DFT results

the gas-phase dissociative ionization e⁻ + ZnMe2(NCMe) → ZnMe2⁺ + MeCN + 2 e⁻ (NCMe: acetonitrile) was studied in r²SCAN-D4//ωB97X-D3(BJ) (remark: not checked against measurements), where its thermochemical onset at 0 K equals 8.91 eV. the reaction YBr₂(NH₂)(g) + e⁻ → YBr(NH₂)⁻(g) + Br(g) was studied in CCSD(T)//ωB97X-D3(BJ) (remark: not checked against measurements), where its thermochemical onset at 0 K equals 3.43 eV. Within CCSD(T)//ωB97X-D3(BJ), the reaction SiF₂BrI(g) + e⁻ → SiFBrI⁻(g) + F(g) (remark: not checked against measurements) is found to have a thermochemical onset at 0 K of 3.54 eV. Within PBE0-D3(BJ)//ωB97X-D3(BJ), the gas-phase dissociative electron attachment e⁻ + Si(OH)2(OMe)2 → Si(OH)(OMe)2⁻ + OH (remark: not checked against measurements) is found to have a thermochemical onset at 0 K of 4.35 eV. the gas-phase dissociative electron attachment e⁻ + CH2OMe → HCHO + CH3⁻ (parent molecule: methoxymethyl radical) was studied in B2GP-PLYP-D3(BJ)//ωB97X-D3(BJ) (remark: not checked against measurements), where its thermochemical onset at 0 K equals 0.36 eV. the gas-phase ion-pair formation e⁻ + SnMe2Br2 → SnMeBr2⁻ + CH3⁺ + e⁻ was studied in ωB97M-V//ωB97X-D3(BJ) (remark: not checked against measurements), where its thermochemical onset at 0 K equals 9.42 eV. the gas-phase electron-impact dissociative ionization BCl₂(OSiH₃) + e⁻ → SiH₃O⁺ (rearranged) + BCl₂ + 2e⁻ was studied in PBE0-D3(BJ)//ωB97X-D3(BJ) (remark: not checked against measurements), where its thermochemical onset at 0 K equals 12.48 eV. Within B2GP-PLYP-D3(BJ)//ωB97X-D3(BJ), I⁺ fragment ion production via e⁻ + CF₂BrI → CF₂Br + I⁺ + 2e⁻ in the gas phase (remark: this method's mean absolute error is over its lab check's limit) is found to have a thermochemical onset at 0 K of 12.26 eV.